PBEsol + Boltzmann transport with a constant mean free path gives LiC6 (space group P6/mmm) (r2SCAN structure) (remark: the same calculation in r2SCAN missed its lab check; so anisotropic that a polycrystal's value can lie far from the mean) an ordinary weak-field Hall coefficient at 295 K (negative if electron-like) (field along a) of -3.84 ×10⁻¹⁰ m³/C, an ordinary weak-field Hall coefficient at 295 K (negative if electron-like) (field along c) of 0.044 ×10⁻¹⁰ m³/C and an ordinary weak-field Hall coefficient at 295 K (negative if electron-like) (averaged over directions) of -2.54 ×10⁻¹⁰ m³/C.
r²SCAN + SOC + Boltzmann transport with a constant mean free path predicts that LiIrIn2 (space group #225) (at the r2SCAN equilibrium geometry) (remark: the same calculation in r2SCAN missed its lab check) has an apparent carrier density from the size of the mean Hall coefficient at 295 K of 8.24 ×10²² cm⁻³ and a Hall mobility at 295 K per nm of mean free path of 0.744 cm²/(V s).
RPBE//r²SCAN+rVV10 predicts that the etch step (*O)3SiH + HF(g) + H2O(g) → (*O)3SiF + H2(g) + H2O(g) (HF replacing H, with H2O as the proton's relay) on α-cristobalite SiO2(101) with 4.9 Si-H per nm² (in-plane cell area of 1.63 nm²) (remark: r2SCAN+rVV10 missed its lab check on barriers) has an activation barrier (from the adsorbed state) of 1.35 eV, a transition-state energy (relative to the separated reactants) of 1.10 eV and a reverse barrier (from the adsorbed products) of 2.34 eV.
LAK on r²SCAN geometries predicts that an O atom (bonded to 1 In, 2 Ga and 1 Zn; 3.98 Å from the defect) at an O vacancy (charge 0; the missing O was bonded to 2 In and 2 Zn; nearest metals In at 1.8 Å, In at 2.2 Å, Zn at 2.5 Å and Zn at 2.6 Å) in amorphous InGaZnO4 of low density (5.24 g/cm³) (remark: such values missed their lab check; a learned potential made the glass) has a quadrupole coupling C_Q of ¹⁷O of -2.21 MHz.
rev-vdW-DF2 gives a (111) slab of RuSi (space group #221) (outer planes as cut: Ru/Si/Ru/Si at depths of 0.0/0.8/1.7/2.5 Å) (remark: not checked against measurements) a surface energy (at mid-range chemical potentials) of 2.41 J/m2, a surface energy (Si-poor limit) of 2.26 J/m2 and a surface energy (Si-rich limit) of 2.56 J/m2.
B2GP-PLYP-D3(BJ)//ωB97X-D3(BJ) predicts that the gas-phase dissociative electron attachment e⁻ + SeHMe → SeMe⁻ + H (remark: not checked against measurements) has a thermochemical threshold energy at 0 K of 1.42 eV.
r²SCAN-D4//ωB97X-D3(BJ) predicts that the gas-phase DEA reaction XeF4 + e⁻ → XeF3⁻ + F (remark: not checked against measurements) has a thermochemical threshold energy at 0 K of -1.58 eV.
r²SCAN+rVV10 on r²SCAN geometries predicts that an La atom dissolved interstitially in amorphous Ga2O3 (in charge state +3, mean value across supercells) (remark: not checked against measurements; a learned potential made the glass) has a barrier to migrate 10 Å from its lowest site of 4.57 eV.
PBEsol (partly with r²SCAN force constants) + T-matrix and Boltzmann transport predicts that interstitial Al in wurtzite GaN (space group P63mc) (charge +3, no free-carrier scattering, 1e20 defects/cm³, averaged over directions) (remark: the same calculation in r2SCAN missed its lab check on dopants that give free carriers; the defect's scattering is probably a little low) has a lattice thermal conductivity at 200 K of 105 W/(m K), a lattice thermal conductivity at 400 K of 58.2 W/(m K) and a lattice thermal conductivity at 600 K of 43.1 W/(m K).
PBEsol on rescaled r²SCAN geometries predicts that a free-standing 0.98 nm diameter [111] nanowire of Ag (space group #225) (31 atoms per period) (remark: not checked against measurements) has an excess energy over the bulk crystal (0 K) of 0.541 eV/atom and an excess energy per nominal surface area (0 K) of 1.26 J/m².
PBEsol ΔSCF on r²SCAN+rVV10 geometries gives a Si atom (in C3H9Si; bonded to 3 C, and to S of the surface) of the adsorbed product of the step S-H* + SiMe3(NMe2) → S-SiMe3* + HNMe2 on SH/H-terminated Ge(100)-(2×1) (one of each per dimer, all SH on the same side of the dimer row) (surface coverage 0.78 nm⁻²) (remark: its lab check passed, but had no case like this; the product may have lower forms) a core-level Si 2p3/2 binding energy (from the vacuum level of the adsorbate-free surface, calibrated to one measured line) of 105.38 eV.
r²SCAN + T-matrix and Boltzmann transport predicts that a Si substitutional on Ga in zincblende GaSb (defects of charge +1, ignoring scattering from mobile carriers) (remark: this method missed its lab check on dopants that give free carriers; the defect's scattering is probably a little low) has a threshold defect concentration (lowering the lattice thermal conductivity at 300 K by 10%) of 6.1e+19 cm⁻³.
DFT (PBEsol) gives Y5Si3C (space group P63/mcm) (r2SCAN structure) a mean Fermi velocity of 2.25 ×10⁵ m/s.
DFT (r2SCAN) gives a Na substitutional on In in InAl7N8 (space group #8) (ordered phase of the alloy) (remark: this charge state isn't settled) a Bader charge of the Na atom (defect charge +4) of 0.86 e and a Bader charge of the Na atom (defect charge -2) of 0.80 e.
hybrid DFT (HSE06) predicts that substitutional Y in Si-I (charge 0, spin 1/2, about C1 symmetry, nucleus: Si with 4 Si at 2.34 to 2.36 Å, 5.27 Å from the atom with the most spin) (remark: sensitive to the k-mesh; the isotropic part lacks core polarization) has a principal ²⁹Si hyperfine value (smallest in size) of -21.0 MHz, a principal ²⁹Si hyperfine value (middle in size) of -21.2 MHz and a principal ²⁹Si hyperfine value (largest in size) of -32.8 MHz.
DFT (r2SCAN) predicts that Co at an interstitial site in monoclinic HfO2 (remark: this charge state isn't settled) has a Bader charge of the Co atom (defect charge +1) of 0.79 e.
r²SCAN with HSE06 band edges + a polaron self-interaction correction gives a Sc substitutional on Si in 4H-SiC (Wyckoff 2a site, 4-fold coordinated by C, mean neighbour distance 1.88 Å) (remark: such peaks were too low in GaN; this method missed its lab check on levels) an emission peak if radiative (electron capture at charge 0) of 2.21 eV.
PBEsol ΔSCF on r²SCAN+rVV10 geometries predicts that a surface Al atom (bonded to 6 Ru and 4 Al, and to Ru of the adsorbate; level with the adsorbate-free surface's top heavy atom; one of 2 alike) beside intact adsorbed (2,4-dimethylpentadienyl)(ethylcyclopentadienyl)ruthenium on clean (110) surface of RuAl (surface coverage 1.00 nm⁻²) (remark: its lab check passed, but had no case like this; partly dissociated, with a bond stretched by over 18%; its calibration, in a metal, may not carry over) has a core-level Al 2p3/2 binding energy (from the Fermi level, calibrated to one measured line) of 71.78 eV.
HSE06 on r²SCAN geometries gives Ga-substituted SiGe (F-43m, Ge-site dopant fraction 6.25%, dopant concentration 1.5×10²¹ cm⁻³) (ordered alloy, neutral dopants in a periodic supercell, undoped r2SCAN lattice parameters, without SOC) (remark: this method missed its lab check) a computed change in the band gap on doping (between the host-like band edges) of -0.096 eV.
r²SCAN+rVV10 predicts that a substrate-free ZrO2 film with a thickness of 8 cation layers, cut parallel to the (110) plane of the polar Pca21 crystal (polar axis ∥ c, biaxial strain ε = +1.5%, uncapped) (remark: this method missed its lab check) has a change from the bulk in the spacing between cation layers 1 and 2 (counted from the surface, mean of both faces) of -18.9 %, a change from the bulk in the spacing between cation layers 2 and 3 (counted from the surface, mean of both faces) of 8.8 %, a change from the bulk in the spacing between cation layers 3 and 4 (counted from the surface, mean of both faces) of -6.8 % and a change from the bulk in the spacing between cation layers 4 and 5 (counted from the surface, mean of both faces) of 4.0 %.
transition-state theory with Eckart tunneling on PW6B95-D3(BJ)//ωB97X-D3(BJ) gives the gas-phase reaction Zr(N(CH3)2)4 + HOSiH2OSiH2OH → Zr(OSiH2OSiH2OH)(N(CH3)2)3 + HN(CH3)2 (path: proton relay through the neighboring OH; second reactant: a molecular model of a pair of neighbouring silanols; surface modeled: silica) (remark: not checked against measurements; the direct proton transfer may be lower; overstated, as the saddle lies below the reactants) a log10 of the rate constant in cm³ molecule⁻¹ s⁻¹ (100 °C, high-pressure limit) of -9.8, a log10 of the rate constant in cm³ molecule⁻¹ s⁻¹ (200 °C, high-pressure limit) of -11.1, a log10 of the rate constant in cm³ molecule⁻¹ s⁻¹ (300 °C, high-pressure limit) of -12.2 and a log10 of the rate constant in cm³ molecule⁻¹ s⁻¹ (400 °C, high-pressure limit) of -12.9.
r²SCAN+rVV10 predicts that HfCl4 adsorbed on a full inhibitor layer of 1-hexyne (bound by BuCCH → C6H9* + ½ H2; 6.3 per nm²), less one molecule per cell, on bare Ru(0001) (1.57 nm² cell) has a shortest distance from the molecule's Hf to an inhibitor's H of 2.80 Å, a height of the precursor's Hf above the undisturbed layer's top heavy atom of 2.8 Å and a net Bader charge of the adsorbed molecule of 0.00 e.
hybrid DFT (HSE06) gives Cr on Y's site in YAl3N4 (space group Cm) (an ordered alloy, with the pure elements as reservoirs) (remark: a hybrid suits this metal reservoir poorly; not checked against measurements) a formation energy with Fermi level in mid gap of 1.02 eV, a most stable charge with Fermi level in mid gap of 1 e, a formation energy with Fermi level at valence band top (charge +2) of -1.43 eV, a formation energy with Fermi level at valence band top (charge +1) of -0.85 eV, a formation energy with Fermi level at valence band top (charge 0) of 1.35 eV and a formation energy with Fermi level at valence band top (charge -1) of 4.54 eV.
B2GP-PLYP-D3(BJ)//ωB97X-D3(BJ) predicts that gaseous C3F6 (name: hexafluoropropene) (remark: not checked against measurements) has an anion vertical detachment energy of 2.00 eV.
LC-ωPBE gives a Si DB backed by three C atoms near the 4H-SiC(1-100)/SiO2 interface (0.3 Å into the 4H-SiC from interface 2, total charge 0, reaction: Si• + H2 → Si-H + H) (remark: one path at one site in one model; the end is hardly a minimum; the same calculation in HSE06 missed its lab check) a reverse barrier of 0.05 eV and a reaction energy (final less initial state) of 0.64 eV.
r²SCAN-D4//ωB97X-D3(BJ) gives the gas-phase dissociative ionization e⁻ + HfH(NMe2)3 → Hf(NMe2)3⁺ + H + 2 e⁻ (remark: not checked against measurements) a thermochemical threshold energy at 0 K of 8.68 eV.
HSE06 (relaxed in HSE06) predicts that self-trapped holes (a peroxide at charge +2) in amorphous In-Zn oxide (In:Zn = 2:1) (remark: a learned potential made the glass; not checked against measurements, and a related check on crystals missed) has a standard deviation over sites at the top of the valence band of the transition level (+2/0) of 0.11 eV, a standard deviation over sites at the top of the valence band of the transition level (+2/+1) of 0.15 eV, a standard deviation over sites at the top of the valence band of the transition level (+1/0) of 0.19 eV, a standard deviation over sites at the top of the valence band of the transition level above valence band (+2/0) of 0.09 eV, a standard deviation over sites at the top of the valence band of the transition level above valence band (+2/+1) of 0.15 eV and a standard deviation over sites at the top of the valence band of the transition level above valence band (+1/0) of 0.18 eV.
r²SCAN on r²SCAN+rVV10 geometries predicts that a surface O atom (bonded to 4 Zn; 2.6 Å below the surface's top heavy atom; one of 8 alike) of hydroxylated wurtzite ZnO(10-10), with 3.0 terminal OH, 3.0 bridging OH and 3.0 H2O per nm² has a Bader charge of O (ground state) of -1.28 e, a Bader charge of O (with the core hole, counting its charge) of -0.81 e and a range of the initial-state O 1s shifts over the like atoms (highest less lowest) of 0.18 eV.
ωB97M-V//ωB97X-D3(BJ) predicts that the gas-phase dissociation ZnPh2⁺ → ZnPh⁺ + Ph (remark: not checked against measurements) has a dissociation energy at 0 K of 2.08 eV.
rev-vdW-DF2 gives the decomposition of surface-bound Mo(CH2CHCHCH2)2 to surface-bound Mo(CH2CHCHCH2)(CH2CHCCH2) and hydrogen adatom on Mo(110) (remark: the barrier may be far too high, as the path may not begin at the reactant's lowest pose) a C-H distance in the transition state (breaking bond) of 1.51 Å, a magnitude of the transition state's imaginary frequency (rigid slab) of 924 cm-1, a net Bader charge on the adsorbate in the transition state of -1.94 e and a zero-point correction to the forward barrier of -0.13 eV.
B2GP-PLYP-D3(BJ)//ωB97X-D3(BJ) gives gaseous WClBr2⁺ (triplet, cation of: dibromochlorotungsten) (remark: the singlet is spin-contaminated, so the true gap may differ much; a ground state's spin is unsure) an electronic energy of the singlet relative to the triplet of 0.07 eV.
r²SCAN+rVV10 gives EtSH adsorbed on β-Si3N4(0001) with 6.0 F and 6.0 NH per nm² (0.67 intact molecules per nm²) a deformation energy of the surface of 0.03 eV, a deformation energy of the adsorbate of 0.00 eV, an interaction energy of the deformed adsorbate and surface of -0.50 eV and a nonlocal dispersion term of the adsorption energy of -0.22 eV.